VInSbF6 (P3), +2% biaxial strain in the (0001) plane, other dimensions held
functional: r2SCAN+rVV10
net magnetic moment: 0.33 μB/atom

monoclinic SrPdMnSiGe (C2, No. 5)
functional: r²SCAN
net magnetic moment: 0.72 μB/atom

rhombohedral Ti$_{3}$Mg$_{2}$ (R$\bar{3}$m, No. 166), -2.4% equibiaxial strain in (0001), other strain components zero
functional: r2SCAN+D3(BJ)
net magnetic moment: 0.42 μB/atom

cubic Nb$_{4}$Rh$_{4}$Bi$_{3}$Sb (P$\bar{4}$3m, No. 215)
functional: GGA-PBEsol
net magnetic moment: 0.28 μB/atom

Ti3Zn2In (Cmmm)
functional: WC
net magnetic moment: 0.03 μB/atom

orthorhombic MgV$_{2}$O$_{5}$ (Cmcm, No. 63)
functional: TASK
net magnetic moment: 0.25 μB/atom

tetragonal Fe$_{2}$CrCSn (P4/mmm, No. 123), [001] axis strained uniaxially by +3%
functional: r2SCAN+rVV10
net magnetic moment: 1.39 μB/atom

rhombohedral CoNi$_{2}$Cu (R$\bar{3}$m, No. 166)
functional: PBEsol+SOC
net magnetic moment: 0.67 μB/atom

tetragonal VRuAu$_{2}$ (P4/mmm, No. 123)
functional: r²SCAN
remark: doubtful
net magnetic moment: 0.27 μB/atom

anti-ThCr2Si2-type Er$_{2}$BiO$_{2}$
functional: HSE
net magnetic moment: 1.19 μB/atom

tetragonal PdCo$_{8}$ (I4/mmm, No. 139)
functional: GGA-PBEsol
net magnetic moment: 1.51 μB/atom

rhombohedral cesium hexafluoroosmate(V) (R$\bar{3}$, No. 148), [1$\bar{1}$00] axis strained uniaxially by -1.5%
functional: r2SCAN+D3(BJ)-ATM
net magnetic moment: 0.38 μB/atom

orthorhombic MnCo$_{4}$Cd$_{2}$In (Pmmm, No. 47), lattice fixed to that of MnCo$_{4}$Al$_{2}$In
functional: GGA-PBEsol
remark: doubtful
net magnetic moment: 0.56 μB/atom

tetragonal CaRuO$_{4}$ (I4$_{1}$/a, No. 88), +1% equibiaxial strain in (001), other strain components zero
functional: r2SCAN+rVV10
net magnetic moment: 0.00 μB/atom

cubic Ti$_{2}$CoPb (F$\bar{4}$3m, No. 216)
functional: HSE
remark: doubtful
net magnetic moment: 0.75 μB/atom

Y2TiNbGe2 (P-4m2), on the lattice of Sc2TiNbGe2
functional: WC
net magnetic moment: 0.00 μB/atom

orthorhombic VFe$_{2}$ (Immm, No. 71)
functional: r²SCAN
remark: doubtful
net magnetic moment: 1.13 μB/atom

orthorhombic W$_{2}$NbVTe$_{8}$ (Imm2, No. 44)
functional: HSE
net magnetic moment: 0.17 μB/atom

tetragonal RuAgO$_{4}$ (I$\bar{4}$, No. 82)
functional: optB86b-vdW
net magnetic moment: 0.09 μB/atom

NaRuF6 (#148), (0001) biaxial strain, ε = -0.5%
functional: r2SCAN+rVV10
net magnetic moment: 0.38 μB/atom

monoclinic Sr$_{3}$VO$_{4}$ (P2/c, No. 13)
functional: AK13
net magnetic moment: 0.00 μB/atom

cubic MnRhPtIn (F$\bar{4}$3m, No. 216)
functional: GGA-PBEsol
net magnetic moment: 1.15 μB/atom

D019 Fe$_{3}$Ga, (10$\bar{1}$0) in-plane biaxial strain of +1.6%
functional: WC
net magnetic moment: 1.60 μB/atom

CaMnF6 (R-3), -4.5% uniaxial strain along [0001]
functional: TM
net magnetic moment: 0.38 μB/atom